First-principles data

| compound | symmetry | system | theory | remark | result |
|---|---|---|---|---|---|
| a-InGaZnO<sub>4</sub> (cooling rate 270 K/ps) | - | O atom (bonded to 1 Ga and 3 Zn; 3.46 Å from the defect) at interstitial H (charge -1; as a hydroxyl; nearest metals Zn at 2.5 Å, In at 2.5 Å, In at 2.7 Å, Zn at 2.7 Å and Zn at 2.8 Å) | r2SCAN | such values missed their lab check; a learned potential made the glass; the structure isn't a minimum in HSE06; it may ionize in a larger cell; metals trap two of the electrons, and in HSE06 such forms are almost never as stable as charge +1; includes a lasting rearrangement of the glass | C_Q(¹⁷O) -2.88 MHz; EFG tensor asymmetry 0.40 |
| water-induced Si–Ge bond scission in aqueous SiH(GeH<sub>3</sub>)<sub>2</sub>-GeH<sub>3</sub> (a molecular model of SiGe) | - | pure water, 3 explicit water molecules added, direct adduct-free alternative to the lowest pathway identified | ωB97M-V/SMD//B3LYP-D4 | this method missed its lab check; rough, as a constrained structure stands in for a saddle; ωB97M-V's barriers for Ge and SiGe are far above those from measured etch rates | largest free energy barrier at 25 °C measured from the reactants or any preceding minimum 127.0 kJ mol⁻¹ |
| gas-phase reaction PdCl2(PMe3)2 → PdCl(PMe3)2 + Cl | - | - | a collision-limit estimate on ωB97M-V//PBE0-D3(BJ) | not checked against measurements | upper-limit estimate of log10(k<sub>∞</sub> / s⁻¹) at T = 200 °C -22.3; upper-limit estimate of log10(k<sub>∞</sub> / s⁻¹) at T = 300 °C -15.4; upper-limit estimate of log10(k<sub>∞</sub> / s⁻¹) at T = 400 °C -10.5 |
| Al diffusion along the Σ17 (410)[001] symmetric tilt grain boundary in fcc Cu | - | - | PBEsol | the same calculation in r2SCAN missed its lab check; may depend on the cell's width | migration energy of the substitutional aluminum–copper vacancy complex along [1-40] 1.10 eV; migration activation energy E<sub>m</sub> of interstitial(cy) Al parallel to [1-40] 1.38 eV |
| alpha-Al<sub>2</sub>O<sub>3</sub> | R-3c | As substitutional on Al, charge +1, spin 1/2, about C3 symmetry, nucleus: O with 3 Al at 1.87 to 1.99 Å and 1 As at 1.93 Å, 1.93 Å from the atom with the most spin, mean of 3 alike | HSE06 | this charge is never the stable one | p-orbital spin population in the atom's PAW sphere 0.116 electrons |
| H-terminated Ge(100)-(2×1) (one H per dimer atom) | - | etch step (*Ge)2(*GeH)GeH + HF(g) → (*Ge)(*GeH)GeHF + *GeH (HF breaking the Ge-Ge back bond), simulation box with 1.28 nm² in-plane area | r²SCAN+rVV10 | - | Ge-F distance at the transition state (a bond that the reaction forms) 2.06 Å; Ge-H distance at the transition state (a bond that the reaction forms) 1.87 Å; fluorine–hydrogen separation in the transition state for the bond that breaks 1.09 Å; scissile Ge–Ge bond length in the transition-state geometry 3.16 Å; lower bound on the imaginary frequency of the transition state 388 cm⁻¹ |
| gas-phase reaction SbH2(iBu) → SbH2 + iBu | - | - | PBE0-D3(BJ) | - | bond dissociation enthalpy, ΔH_298 222.3 kJ mol⁻¹; entropy change of the reaction at 298 K and 1 bar 173 J/(mol K) |
| amorphous mixed oxide of indium, gallium and zinc in the atomic proportions 1:1:4 | - | Zn atom (bonded to 5 O; 3.95 Å from the defect) at an O vacancy holding two H (charge 0; as two H on metals; the missing O was bonded to 1 Ga and 2 Zn; nearest metals Zn at 1.8 Å, Zn at 1.9 Å, Ga at 2.4 Å, Zn at 3.3 Å and Ga at 3.3 Å) | r2SCAN | such values missed their lab check; a learned potential made the glass | ⁶⁷Zn C_Q 16.9 MHz; EFG tensor asymmetry 0.27 |
| gas-phase reaction Ti(NH2)3(NMe2) → Ti(NH2)3 + NMe2 | - | - | PBE0-D3(BJ) | not checked against measurements | bond dissociation enthalpy, ΔH_298 298.2 kJ mol⁻¹; entropy change of the reaction at 298 K and 1 bar 181 J/(mol K) |
| bare (0001) face of ruthenium | - | reaction Hf(NMe2)4 → Hf(NMe2)3* + NMe2* (Hf(NMe2)4 = tetrakis(dimethylamido)hafnium) at a full inhibitor layer of 1-hexyne (bound by BuCCH → C6H9* + ½ H2; 6.3 per nm²), less one molecule per cell,, 1.57 nm² surface unit cell, gas-phase pressure of 10 Pa | transition-state theory on r²SCAN+rVV10 | not checked against measurements; from a constrained structure, not a true saddle; with estimated vibrations | log10 of the attempt frequency for reaction from the adsorbed state in s⁻¹ at 250 °C 8.6; log k (base 10, k in s⁻¹) for the surface reaction from the adsorbed state at 250 °C -46.6 |
| C<sub>5</sub>H<sub>9</sub>NO<sub>4</sub> in an aqueous medium | - | singlet, protonated at amine N and carboxyl O; ligand, in any protonation state: L-glutamate | B3LYP-D4/C-PCM with 12 explicit outer waters | - | mean number of solute–H···OH₂ hydrogen bonds to the outer waters 2.7; average number of HBs accepted from the outer solvating waters 6 |
| H interstitial in an amorphous In-Zn mixed oxide (In:Zn = 1:2 by moles of metal) | - | structure 6, 156 atoms per cell | DD-PBE0 + transition-state theory with r²SCAN prefactors | a learned potential made the glass; the activation energy is too high, to judge by measurements | activation energy of the defect diffusion coefficient, charge +1, 100–400 °C 1.25 eV; lg(D<sub>0</sub> / cm² s⁻¹), charge state +1, Arrhenius fit over 100–400 °C -0.6 |
| reaction MoO2Cl2* + SiCl3* → MoO2Cl* + SiCl4* on Mo/Si-terminated tetragonal MoSi2(110) | - | - | harmonic transition-state theory on optB88-vdW//rev-vdW-DF2 | the same calculation in rev-vdW-DF2 missed its lab check on barriers | log10 of the forward reaction rate per site in s⁻¹ at unit coverages and 200 °C 5.5; log10 of the forward reaction rate per site in s⁻¹ at unit coverages and 300 °C 6.9; log10 of the forward reaction rate per site in s⁻¹ at unit coverages and 400 °C 7.8; log10 of the reverse rate constant in s⁻¹ at 300 °C, per site at unit coverages 10.4 |
| gas-phase reaction SnH2F2 → SnHF2 + H | - | - | ωB97M(2)//PBE0-D3(BJ) | - | bond dissociation enthalpy, ΔH_298 307.4 kJ mol⁻¹ |
| Si0.5Ge0.5(100)-(2×1), with one H on each dimer atom | - | etch step (*Ge)2(*SiH)GeH + F2(g) → (*Ge)2GeHF + *SiHF (F2 breaking the Ge-Si dimer bond), 1.22 nm² cell | HSE06-D3(BJ)//r²SCAN+rVV10 | not checked against measurements; one random arrangement of the alloy | reaction energy relative to the separated reactants -6.95 eV; ΔE<sub>rxn</sub> (separated reactants → product, most favourable site found) -7.06 eV |
| hydrogen interstitial (H_i) in the vicinity of the bixbyite In<sub>2</sub>O<sub>3</sub>(001)–amorphous Al<sub>2</sub>O<sub>3</sub> interface | - | site in a-Al<sub>2</sub>O<sub>3</sub> at 4.9 Å from interface no. 2, bound to 1 O in the +1 state and to 2 Al in the -1 state | HSE06 | one site in one model; one charge is only metastable; this method missed its lab check; includes rebonding | configuration-coordinate difference ΔQ between the +1 and 0 charge states 10.1 amu^½ Å |
| a-HfO<sub>2</sub> with 6.7 F/nm² | - | reaction Hf* + F* + Si(CH3)3(OCH3)(g) → Hf(OCH3)* + SiF(CH3)3(g) at a top Hf atom (originally bonded to 5 F and 1 O), periodic surface cell, 1.19 nm² in area | ωB97M-V//r²SCAN+rVV10 | not checked against measurements; one patch of a glass that a learned potential made; the surface is metastable, as it has a lower form | reaction energy for uptake of the ligand -0.51 eV |
| GaN | - | Ga vacancy defect, μ<sub>tot</sub>(q = -2) = 1 μB, μ<sub>tot</sub>(q = -3) = 0 μB | HISS | from an extrapolated curve; such barriers missed their lab check, and real ones can be far lower | classical h⁺ capture barrier (CCD curve crossing, q<sub>initial</sub> = -3) 1.60 eV |
| gaseous TiCpH | - | name: (cyclopentadienyl)hydridotitanium | PBE0-D3(BJ)//ωB97X-D3(BJ) | the singlet is spin-contaminated, so the true gap is probably about twice this | ΔE(triplet → singlet) excluding zero-point energy 0.33 eV |
| Al<sub>2</sub>O<sub>3</sub>/Al<sub>0.25</sub>Ga<sub>0.75</sub>N(0001) stack | - | Ga atom (bonded to 2 N at 1.84 to 1.85 Å and 1 O at 1.92 Å; 1.9 Å from the defect's centre; 1.5 Å into the Al0.25Ga0.75N from the interface at the Ga face (0001) of Al0.25Ga0.75N) at an N vacancy (charge +3; 1.5 Å into the Al0.25Ga0.75N from the interface at the Ga face (0001) of Al0.25Ga0.75N) in a stack | r²SCAN ΔSCF on HSE06 geometries | atoms' shifts narrowly missed their lab check; one small model of the interface; the glass has partly ordered; includes a wider rearrangement of the stack; atoms move off their sites; not converged with the cell's size | Ga 2p XPS peak shift towards higher binding energy from the mean peak position inside defect-free Al<sub>0.25</sub>Ga<sub>0.75</sub>N 2.28 eV |
| Pca2_1 HfO<sub>2</sub>:(Y,Gd) with 6.25% Y and 6.25% Gd on the cation sublattice and 3.12% charge-compensating V_O on the O sublattice | - | zero stress, one Hf<sub>28</sub>Y<sub>2</sub>Gd<sub>2</sub>O<sub>62</sub> special quasirandom structure (SQS) | r²SCAN+rVV10 | - | cell volume divided by the number of cation sites 33.97 Å^3; mean displacement of the anions along the polar axis from the cubic fluorite positions 0.246 Å |
| Cu<sub>2</sub>O(100) with 5.6×10¹⁴ cm⁻² bridging OH (copper native oxide model) | - | bis(ethylcyclopentadienyl)ruthenium adsorbed on a full inhibitor layer of acetylacetone (enol) (bound by Hacac + OH* → C5H7O2* + H2O; 2.8 per nm²), 1.43 nm² surface unit cell, gas-phase pressure of 10 Pa | transition-state theory on rev-vdW-DF2//r²SCAN+rVV10 | not checked against measurements; with estimated vibrations | log10 of the equilibrium fractional coverage by the intact molecule at 250 °C, ignoring reactions -9.9 |
| amorphous mixed oxide of indium, gallium and zinc in the atomic proportions 3:2:1 | - | O atom (bonded to 1 In and 2 Ga; 3.94 Å from the defect) at an O vacancy holding one H (charge +1; as H on metal; the missing O was bonded to 2 In and 2 Ga; nearest metals Ga at 2.1 Å, In at 2.2 Å, In at 2.2 Å, Ga at 2.4 Å and In at 3.5 Å) | LAK on r²SCAN geometries | such values missed their lab check; a learned potential made the glass | C_Q(¹⁷O) 2.72 MHz |
| AlRu | Pm-3m | C interstitial migration, p(CH<sub>4</sub>) = p(H<sub>2</sub>) = 1 bar, assuming a dilute solution and no compound formation | r²SCAN+rVV10 + harmonic transition-state theory on rescaled r²SCAN geometries and vibrations | not checked against measurements | common logarithm of the permeability coefficient in atoms per metre per second at 100 °C -22.9; common logarithm of the permeability coefficient in atoms per metre per second at 400 °C -0.2; common logarithm of the permeability coefficient in atoms per metre per second at 800 °C 10.6 |